{"formula": "La2C", "sg": "R-3m", "xc": "GGA-PBEsol", "magnetization M [μB/atom]": 0.00}
{"formula": "Ga₄GeSb₂S", "sg": "#121", "xc": "r2SCAN+rVV10", "magnetization M [μB/atom]": 0.00}
{"formula": "KCd2Sb2", "sg": "I4/mmm", "xc": "r2SCAN+rVV10", "magnetization M [μB/atom]": 0.00}
{"formula": "TiNbTc₂", "sg": "#225", "xc": "r²SCAN", "magnetization M [μB/atom]": 0.00}
{"formula": "TiTa₅C₆", "sg": "#12", "xc": "r²SCAN", "magnetization M [μB/atom]": 0.00}
{"formula": "Li₇TaO₆", "sg": "#146", "xc": "r²SCAN", "magnetization M [μB/atom]": 0.00}
{"formula": "Sc4CoNi2", "sg": "R-3m", "xc": "r²SCAN", "magnetization M [μB/atom]": 0.00}
{"formula": "PdSi26C27", "sg": "F-43m", "xc": "r2SCANh", "magnetization M [μB/atom]": 0.00}
{"formula": "PbP₇", "sg": "#14", "xc": "r²SCAN", "magnetization M [μB/atom]": 0.00}
{"formula": "SrNi2V2O8", "sg": "I41cd", "xc": "r2SCAN+U", "magnetization M [μB/atom]": 0.00}
{"formula": "Fe₅Sn₇", "sg": "#107", "xc": "r²SCAN", "magnetization M [μB/atom]": 0.00}
{"formula": "Sr₆YAl(BO₃)₆", "sg": "#148", "xc": "r²SCAN", "magnetization M [μB/atom]": 0.00}
{"formula": "Sc₂Ni₂₁B₆", "sg": "#225", "xc": "r²SCAN", "magnetization M [μB/atom]": 0.04}
{"formula": "Ge₃AsTe₆", "sg": "#11", "xc": "r2SCAN+rVV10", "magnetization M [μB/atom]": 0.00}
{"formula": "MnCr₂O₄", "sg": "#227", "xc": "r²SCAN", "remark": "the magnetic order is undecided", "magnetization M [μB/atom]": 0.29, "observed": "saturation moment per atom = 0.171 μB (spinel)"}
{"formula": "La₁₂In₂₀O₄₇S", "sg": "#1", "xc": "HSE06", "magnetization M [μB/atom]": 0.00}